First-principles data

HgZn3Te2S2 in Cm | WC | formation energy referenced to the Cm phases of HgZn3S4 and HgZn3Te4: 70.32 meV/atom
monoclinic HgZn3TeS3 in Cm, no. 8 | HSE | formation energy referenced to the Cm phases of HgZn3S4 and HgZn3Te4: 33.09 meV/atom